{"compound": "WMoO5", "space_group": "Cmmm, #65", "method": "LAK", "remark": "doubtful: it includes the strain energy of another functional's geometry", "total-energy difference E − E(ordered I4mm) [meV atom⁻¹]": -5.353}
{"compound": "InScYN3", "space_group": "Cmmm, #65", "method": "PBE", "total-energy difference E − E(ordered I4mm) [meV atom⁻¹]": 9.717}
{"compound": "BaSrTi2O6", "space_group": "P4/mmm", "system": "P4/mmm order with 67% unlike pairs", "method": "rigid-ion Morse (force field)", "remark": "doubtful", "total-energy difference E − E(ordered I4mm) [meV atom⁻¹]": -3.006}
{"compound": "ordered PbZr0.5Ti0.5O3", "space_group": "P4mm, #99", "system": "P4mm ordered phase, 33% dissimilar pairs", "method": "r2SCANh", "remark": "doubtful: it includes the strain energy of another functional's geometry", "total-energy difference E − E(ordered I4mm) [meV atom⁻¹]": 2.329}